Computed values

Within PBE, the (11-20) surface of Sr₂Ag₂AsPb in P-6m2 (4.7 Å thick film) is found to have a surface energy σ of 0.6 J/m^2.
Pb3Hf2TiO9 in P3m1 was studied in SevenNet-0 (machine-learned potential), where its c11 equals 213.5 GPa, its c12 equals 108.1 GPa, its c13 equals 73.59 GPa, its c33 equals 195.3 GPa, its c44 equals -40.21 GPa and its highest zone-center phonon frequency of the computed cell equals 778.6 cm^-1.
Sb₄Se₃Te₃ in C2/m was studied in PBE, where its lowest Γ-point phonon frequency excluding acoustic modes (imaginary reported as negative) equals 27.23 cm^-1.
Within PBEsol, face-centered cubic Au is found to have an electronic density of states near the Fermi level (within about 0.4 eV) of 0.305 states/eV per atom.
The (010) surface of ScIn2Cu3O6 in C2/m (4.9 Å film) was studied in PBEsol, where its IP equals 4.6 eV.
Within PBEsol, the (100) surface of ZrNiGe2 in Pmn21 (3.9 Å film) is found to have a surface energy σ of 1.4 J/m^2.
Within PBEsol, V_N⁰ (site 1 of 3) in W₂Nb₂CN₃ in Pm (24-atom cell, μi = μi(pure element)) is found to have a ΔEf of 3.5 eV.
A 2D sheet of Sn₂GeSe₆ in P-31m (1 ML) was studied in LAK, where its IP equals 6.2 eV.
In_Sn (site 1 of 3) in Bi₂Sn₆AuNi in C2 (5.56% In-doped) was studied in r²SCAN, where its electronic density of states near the Fermi level (within about 0.4 eV) equals 0.425 states/eV per atom.
Within rev-vdW-DF2, a 2D sheet of Ge₂NBr in Pmn2₁ (1 ML) is found to have a conduction band minimum below the vacuum level of 4.5 eV.
Within r²SCAN, CuCo₃ in P-6m2 (remark: doubtful: it includes the strain energy of another functional's geometry) is found to have an E_f of 0.1 eV per atom.
Ta₃Hf in Cmmm was studied in PBEsol, where its unit-cell edge length a equals 3.303 Å, its length of lattice vector b equals 4.738 Å, its length of lattice vector c equals 9.474 Å, its ρ_calc equals 16.16 g/cm³, its average nearest-neighbor distance ⟨dNN⟩ equals 2.823 Å and its smallest interatomic separation equals 2.802 Å.
Within r²SCAN, In_Si in SiGe in Pmma (1 in every 16 substituted) (remark: doubtful) is found to have an energy of substitution of 0.9 eV.
Within PET-OMAD-S (machine-learned potential), BaPtGe in P213 is found to have an E_f of -0.9 eV per atom.
The (11-20) surface of AlIn₃P₄ in P3m1 (6.1 Å thick film) was studied in PBEsol, where its conduction band minimum below the vacuum level equals 4.4 eV.
Within r²SCAN, Fe_Ir in Co₃IrSi₄ in R3 (1 in every 4 substituted) is found to have a unit-cell edge length a of 6.311 Å, a length of lattice vector c of 7.739 Å, a mean distance between the dopant and its 13 nearest neighbours of 2.526 Å and a per-atom volume change ΔV/V0 of -1.580 %.
Hᵢ⁰ in TiO₂ in P3₁21 (27-site supercell, μ_O at the O-rich limit) was studied in r2SCAN+D3(BJ)-ATM (remark: doubtful: it includes the strain energy of another functional's geometry), where its ΔEf equals 1.1 eV.
A sheet of Sn2S3Se in Cm (1 layer) was studied in PBE+D3(BJ), where its hole conductivity effective mass (directional harmonic mean) equals 0.469 m₀.
AlSc₅N₆ in P2/m was studied in r²SCAN, where its hole conductivity effective mass (directional harmonic mean) equals 0.373 m₀.
Within PBE, Nb₃ZrHfCN₄ in Imm2 is found to have a ρ_calc of 8.995 g/cm³, an average nearest-neighbor distance ⟨dNN⟩ of 2.223 Å, a unit-cell edge length a of 3.180 Å, a length of lattice vector b of 4.463 Å, a length of lattice vector c of 16.04 Å and an average distance between Zr and its 6 nearest neighbours of 2.257 Å.
Within PBEsol, Oᵢ⁰ in Co₄MgO₈ in R3m (supercell of 26 atoms) is found to have a maximum change in position of a host atom of 0.133 Å.
Within rSCAN, the (110) surface of diamond cubic Si in Fd-3m (7.7 Å film, hydrogen-capped) is found to have a conduction band minimum below the vacuum level of 3.5 eV.
rock-salt TiC in Fm-3m was studied in LDA, where its electronic density of states near the Fermi level (within about 0.2 eV) equals 0.151 states/eV per atom and its mean carrier speed at the Fermi energy equals 5.562 10⁵ m/s.
Within PBE, RbKNO₈Br in F222 is found to have a unit-cell edge length a of 7.709 Å, a length of lattice vector b of 7.710 Å, a length of lattice vector c of 14.04 Å, a ρ_calc of 2.758 g/cm³, an average nearest-neighbor distance ⟨dNN⟩ of 1.761 Å and an average distance between Rb and its 12 nearest neighbours of 3.180 Å.